Calculated properties

rev-vdW-DF2 gives a sheet of HfSeTe (P21/m) (2 layers) a calculated energy gap of 0.00 eV.
HSE12s predicts that Be_Ge in β-germanium nitride (P63/m) (1 in 18) has a calculated width of the largest electronic gap close to EF of 1.879 eV, a calculated energy separation between the highest filled and lowest empty states of 0.000 eV, a net spin magnetization integrated over the cell of 2 Bohr magnetons and a maximum site-projected spin moment of 0.660 Bohr magnetons.
PBEsol predicts that ordered Ba2IrAl0.25Ga0.75 (R3m) has a S-wave velocity of the polycrystalline material of 0.855 km/s and a Debye temperature ΘD from the average sound velocity of 87.62 K.
MACE-MPA-0 (machine-learned potential) predicts that Ir_Sc^{0} in Sc2HfIr9 (P4/mmm) (24-atom cell, from the pure elements) has an E_f of 2.49 eV.